When the (110) surface plane of monoclinic La₄Ir₂Rh [No. 12] (12.2 Å film) is calculated with v2-sregTM, the work function is 2.7 eV.
When monoclinic Co₃CuNi₄ [No. 10] is calculated with HSE06, the density of states within about 0.4 eV of the Fermi level is 0.307 states/eV per atom, the spin polarisation near the Fermi level is -30.72 % and the largest spin moment on one atom is 2.150 μB.